Computed values

HSE06 predicts that an Au–C defect pair (Au_{Si}–C_{Si}) in diamond cubic Si (charge 0, spin 1/2, about Cs symmetry, nucleus: Si with 4 Si at 2.35 to 2.37 Å, 3.88 Å from the atom with the most spin, mean of 2 alike) has a Voronoi atomic spin population ρ of 0.034 electrons, a s-projected spin magnetization within the atom's PAW sphere of 0.003 electrons, a net p-electron spin within the atom's projector augmented-wave sphere of 0.014 electrons and an atomic d spin population ρd (PAW sphere) of 0.001 electrons.